DFT results

BEEF-vdW on rev-vdW-DF2 geometries run on pristine (110) surface of rutile TiO2, ordered monolayer of the alcohol C4H10O (R-OH → RO* + H*, R = butyl, H* on a surface anion), 2.61 × 10¹⁴ molecules/cm², 1 per cell (remark: not checked against measurements; sensitive to the slab's thickness) finished: energy of reaction per attached molecule starting from the unfunctionalised substrate and the gas (negative if downhill) = -1.04 eV
rev-vdW-DF2 run on bare Al(111), ordered monolayer of the thiol C6H5F9S (R-SH → RS* + ½ H2, R = 1H,1H,2H,2H-perfluorohexyl), 2.42 molecules per nm², 1 per cell (remark: not checked against measurements; a thicker slab binds a little more weakly) finished: energy of reaction per attached molecule starting from the unfunctionalised substrate and the gas (negative if downhill) = -1.53 eV, SAM formation energy per area vs the unfunctionalized surface and gas-phase precursor (favorable when negative) = -3.7 eV/nm²
optB88-vdW on rev-vdW-DF2 geometries run on pristine Mo(110), ordered monolayer of the alcohol C4H10O (R-OH → RO* + ½ H2, R = butyl), 3.58 × 10¹⁴ molecules/cm², 1 per cell (remark: not checked against measurements) finished: energy of reaction per attached molecule starting from the unfunctionalised substrate and the gas (negative if downhill) = -2.19 eV
optB88-vdW on rev-vdW-DF2 geometries run on hydroxylated monoclinic HfO2(001) at a bridging-OH density of 7.6 nm⁻², ordered monolayer of the silanetriol C18H40O3Si (O-H* + R-Si(OH)3 → O-Si(OH)2R* + H2O, R = octadecyl), 3.79 × 10¹⁴ molecules/cm², 1 per cell (remark: not checked against measurements; the silanes aren't cross-linked) finished: energy of reaction per attached molecule starting from the unfunctionalised substrate and the gas (negative if downhill) = -3.25 eV
optB88-vdW on rev-vdW-DF2 geometries run on pristine Ni(111), ordered monolayer of the carboxylic acid C12H24O2 (R-COOH → RCOO* + ½ H2, R = undecyl), 3.85 × 10¹⁴ molecules/cm², 1 per cell (remark: not checked against measurements) finished: energy of reaction per attached molecule starting from the unfunctionalised substrate and the gas (negative if downhill) = -2.18 eV
optB88-vdW on rev-vdW-DF2 geometries run on pristine RuAl(110), ordered monolayer of the phosphonic acid C8H19O3P (R-PO(OH)2 → RPO3* + H2, R = octyl), 3.19 × 10¹⁴ molecules/cm², 2 per cell (remark: not checked against measurements; r2SCAN+rVV10's magnetism here may be an artefact; the molecules pull a cation off the surface, and may etch it) finished: energy of reaction per attached molecule starting from the unfunctionalised substrate and the gas (negative if downhill) = -3.69 eV
BEEF-vdW on rev-vdW-DF2 geometries run on bare tetragonal SrTiO3(001), TiO2-ended, ordered monolayer of the alcohol C12H26O (R-OH → RO* + H*, R = dodecyl, H* on a surface anion), 4.95 × 10¹⁴ molecules/cm², 3 per cell (remark: not checked against measurements; protons moved, so the layer isn't quite the equation's product) finished: energy of reaction per attached molecule starting from the unfunctionalised substrate and the gas (negative if downhill) = -1.79 eV
BEEF-vdW on rev-vdW-DF2 geometries run on pristine Rh(111), ordered monolayer of the amine C8H19N (R-NH2 → RNH2*, R = octyl), 4.02 × 10¹⁴ molecules/cm², 1 per cell (remark: not checked against measurements) finished: energy of reaction per attached molecule starting from the unfunctionalised substrate and the gas (negative if downhill) = -1.13 eV, φ (uncoated substrate) = 5.35 eV
rev-vdW-DF2 run on pristine Ag(111), ordered monolayer of the carboxylic acid C13H10O2 (R-COOH → RCOO* + ½ H2, R = biphenyl-4-yl), 4.63 × 10¹⁴ molecules/cm², 2 per cell (remark: not checked against measurements) finished: energy of reaction per attached molecule starting from the unfunctionalised substrate and the gas (negative if downhill) = -1.01 eV, SAM formation energy per area vs the unfunctionalized surface and gas-phase precursor (favorable when negative) = -4.7 eV/nm², φ (uncoated substrate) = 4.76 eV
BEEF-vdW on rev-vdW-DF2 geometries run on pristine Ir(111), ordered monolayer of the phosphonic acid C6H2F5O3P (R-PO(OH)2 → RPO3H* + ½ H2, R = pentafluorophenyl), 3.93 × 10¹⁴ molecules/cm², 2 per cell (remark: not checked against measurements; a thicker slab probably binds a little more strongly) finished: energy of reaction per attached molecule starting from the unfunctionalised substrate and the gas (negative if downhill) = -1.18 eV
r²SCAN+rVV10 on rev-vdW-DF2 geometries run on bare Ta(110), ordered monolayer of the carboxylic acid C12H22O2 (R-COOH → RCOO* + ½ H2, R = undec-10-enyl), 4.35 molecules per nm², 1 per cell (remark: not checked against measurements; a carboxylate has bent over, and binds through its carbon too) finished: energy of reaction per attached molecule starting from the unfunctionalised substrate and the gas (negative if downhill) = -4.53 eV
r²SCAN+rVV10 on rev-vdW-DF2 geometries run on bare NiAl(110), ordered monolayer of the phosphonic acid C11H25O3P (R-PO(OH)2 → RPO3H* + ½ H2, R = undecyl), 4.33 molecules per nm², 1 per cell (remark: not checked against measurements) finished: energy of reaction per attached molecule starting from the unfunctionalised substrate and the gas (negative if downhill) = -3.24 eV, φ (uncoated substrate) = 4.90 eV
BEEF-vdW on rev-vdW-DF2 geometries run on pristine Cu(111), ordered monolayer of the alcohol C10H5F17O (R-OH → RO* + ½ H2, R = 1H,1H,2H,2H-perfluorodecyl), 3.04 × 10¹⁴ molecules/cm², 1 per cell (remark: not checked against measurements) finished: energy of reaction per attached molecule starting from the unfunctionalised substrate and the gas (negative if downhill) = -0.79 eV, φ (uncoated substrate) = 4.98 eV
BEEF-vdW on rev-vdW-DF2 geometries run on bare monoclinic WO3(001), ordered monolayer of the carboxylic acid C12H22O2 (R-COOH → RCOO* + H*, R = undec-10-enyl, H* on a surface anion), 3.69 molecules per nm², 2 per cell (remark: not checked against measurements; protons moved, so the layer isn't quite the equation's product) finished: energy of reaction per attached molecule starting from the unfunctionalised substrate and the gas (negative if downhill) = -1.53 eV
optB88-vdW on rev-vdW-DF2 geometries run on bare Pt(111), ordered monolayer of the sulfonic acid C4H10O3S (R-SO3H → RSO3* + ½ H2, R = butyl), 3.75 molecules per nm², 1 per cell (remark: not checked against measurements) finished: energy of reaction per attached molecule starting from the unfunctionalised substrate and the gas (negative if downhill) = -0.94 eV
BEEF-vdW on rev-vdW-DF2 geometries run on pristine MgO(100), ordered monolayer of the phosphonic acid C8H19O3P (R-PO(OH)2 → RPO3H* + H*, R = octyl, H* on a surface anion), 3.79 × 10¹⁴ molecules/cm², 1 per cell (remark: not checked against measurements) finished: energy of reaction per attached molecule starting from the unfunctionalised substrate and the gas (negative if downhill) = -2.22 eV
optB88-vdW on rev-vdW-DF2 geometries run on bare wurtzite ZnO(10-10), ordered monolayer of the carboxylic acid C19H38O2 (R-COOH → RCOO* + H*, R = octadecyl, H* on a surface anion), 4.47 molecules per nm², 3 per cell (remark: not checked against measurements) finished: energy of reaction per attached molecule starting from the unfunctionalised substrate and the gas (negative if downhill) = -4.15 eV
optB88-vdW on rev-vdW-DF2 geometries run on bare GaN(10-10), ordered monolayer of the thiol C6H5F9S (R-SH → RS* + H*, R = 1H,1H,2H,2H-perfluorohexyl, H* on a surface anion), 2.03 molecules per nm², 1 per cell (remark: not checked against measurements) finished: energy of reaction per attached molecule starting from the unfunctionalised substrate and the gas (negative if downhill) = -3.50 eV
BEEF-vdW on rev-vdW-DF2 geometries run on bare Ga2O3(010) in its β phase, ordered monolayer of the amine C4H11N (R-NH2 → RNH2*, R = butyl), 2.91 × 10¹⁴ molecules/cm², 2 per cell (remark: not checked against measurements; the uncoated surface has a lower, rebuilt form; includes a rearrangement of the surface) finished: energy of reaction per attached molecule starting from the unfunctionalised substrate and the gas (negative if downhill) = -1.68 eV
BEEF-vdW on rev-vdW-DF2 geometries run on bare WC(0001), ending in W, ordered monolayer of the carboxylic acid C7H6O2 (R-COOH → RCOO* + ½ H2, R = phenyl), 3.42 × 10¹⁴ molecules/cm², 1 per cell (remark: not checked against measurements) finished: energy of reaction per attached molecule starting from the unfunctionalised substrate and the gas (negative if downhill) = -1.80 eV, φ (uncoated substrate) = 5.09 eV
r²SCAN+rVV10 on rev-vdW-DF2 geometries run on bare θ-TaN(0001), ending in Ta, ordered monolayer of the thiol C10H5F17S (R-SH → RS* + ½ H2, R = 1H,1H,2H,2H-perfluorodecyl), 2.69 molecules per nm², 1 per cell (remark: not checked against measurements; the uncoated surface has a lower, rebuilt form) finished: energy of reaction per attached molecule starting from the unfunctionalised substrate and the gas (negative if downhill) = -4.09 eV
BEEF-vdW on rev-vdW-DF2 geometries run on α-quartz SiO2(10-10) with 7.6 vicinal silanols per nm², ordered monolayer of the aminosilane C22H49NSi (O-H* + R-SiMe2(NMe2) → O-SiMe2R* + HNMe2, R = octadecyl), 2.55 × 10¹⁴ molecules/cm², 2 per cell (remark: not checked against measurements) finished: energy of reaction per attached molecule starting from the unfunctionalised substrate and the gas (negative if downhill) = -1.75 eV
BEEF-vdW on rev-vdW-DF2 geometries run on pristine AlN(10-10), ordered monolayer of the carboxylic acid C12H24O3 (R-COOH → RCOO* + H*, R = 11-hydroxyundecyl, H* on a surface anion), 4.32 × 10¹⁴ molecules/cm², 2 per cell (remark: not checked against measurements) finished: energy of reaction per attached molecule starting from the unfunctionalised substrate and the gas (negative if downhill) = -4.55 eV
rev-vdW-DF2 run on pristine Au(111), ordered monolayer of the phosphonic acid C12H11O3P (R-PO(OH)2 → RPO3H* + ½ H2, R = biphenyl-4-yl), 3.43 × 10¹⁴ molecules/cm², 1 per cell (remark: not checked against measurements; without the herringbone reconstruction) finished: energy of reaction per attached molecule starting from the unfunctionalised substrate and the gas (negative if downhill) = -0.95 eV, SAM formation energy per area vs the unfunctionalized surface and gas-phase precursor (favorable when negative) = -3.3 eV/nm², φ (uncoated substrate) = 5.46 eV
r²SCAN+rVV10 on rev-vdW-DF2 geometries run on pristine m-ZrO2(-111), ordered monolayer of the thiol C7H8S (R-SH → RS* + H*, R = benzyl, H* on a surface anion), 2.25 × 10¹⁴ molecules/cm², 1 per cell (remark: not checked against measurements) finished: energy of reaction per attached molecule starting from the unfunctionalised substrate and the gas (negative if downhill) = -2.14 eV
optB88-vdW on rev-vdW-DF2 geometries run on pristine Re(0001), ordered monolayer of the phosphonic acid C12H27O3P (R-PO(OH)2 → RPO3H* + ½ H2, R = dodecyl), 5.08 × 10¹⁴ molecules/cm², 1 per cell (remark: not checked against measurements) finished: energy of reaction per attached molecule starting from the unfunctionalised substrate and the gas (negative if downhill) = -3.68 eV
rev-vdW-DF2 run on Ge(111), with one H on each top Ge atom, ordered monolayer of the alkene C6H12 (Ge-H* + R-CH=CH2 → Ge-CH2CH2R*, R = butyl), 3.61 molecules per nm², 1 per cell (remark: not checked against measurements) finished: energy of reaction per attached molecule starting from the unfunctionalised substrate and the gas (negative if downhill) = -1.58 eV, SAM formation energy per area vs the unfunctionalized surface and gas-phase precursor (favorable when negative) = -5.7 eV/nm²
rev-vdW-DF2 run on pristine (110) surface of rutile GeO2, ordered monolayer of the phosphonic acid C8H19O3P (R-PO(OH)2 → RPO3H* + H*, R = octyl, H* on a surface anion), 3.74 × 10¹⁴ molecules/cm², 2 per cell (remark: not checked against measurements; sensitive to the slab's thickness; a proton has passed between the heads, so the equation gives their average form) finished: energy of reaction per attached molecule starting from the unfunctionalised substrate and the gas (negative if downhill) = -3.08 eV, SAM formation energy per area vs the unfunctionalized surface and gas-phase precursor (favorable when negative) = -11.5 eV/nm²
rev-vdW-DF2 run on clean (1-102) facet of α-phase Al2O3, ordered monolayer of the amine C4H11N (R-NH2 → RNH2*, R = butyl), 4.11 × 10¹⁴ molecules/cm², 1 per cell (remark: not checked against measurements) finished: energy of reaction per attached molecule starting from the unfunctionalised substrate and the gas (negative if downhill) = -1.98 eV, SAM formation energy per area vs the unfunctionalized surface and gas-phase precursor (favorable when negative) = -8.1 eV/nm²
optB88-vdW on rev-vdW-DF2 geometries run on clean hexagonal La2O3(0001) slab, ordered monolayer of the alcohol C10H5F17O (R-OH → RO* + H*, R = 1H,1H,2H,2H-perfluorodecyl, H* on a surface anion), 2.99 × 10¹⁴ molecules/cm², 2 per cell (remark: not checked against measurements; includes a rearrangement of the surface) finished: energy of reaction per attached molecule starting from the unfunctionalised substrate and the gas (negative if downhill) = -2.35 eV
r²SCAN+rVV10 on rev-vdW-DF2 geometries run on bare CoSi2(111), ending in a Si-Co-Si trilayer, ordered monolayer of the carboxylic acid C9H18O2 (R-COOH → RCOO* + ½ H2, R = octyl), 5.47 × 10¹⁴ molecules/cm², 2 per cell (remark: not checked against measurements; includes a rearrangement of the surface) finished: energy of reaction per attached molecule starting from the unfunctionalised substrate and the gas (negative if downhill) = -1.35 eV
BEEF-vdW on rev-vdW-DF2 geometries run on bare TiN(100), ordered monolayer of the phosphonic acid C11H23O3P (R-PO(OH)2 → RPO3H* + ½ H2, R = undec-10-enyl), 3.74 molecules per nm², 1 per cell (remark: not checked against measurements) finished: energy of reaction per attached molecule starting from the unfunctionalised substrate and the gas (negative if downhill) = -3.27 eV, φ (uncoated substrate) = 3.15 eV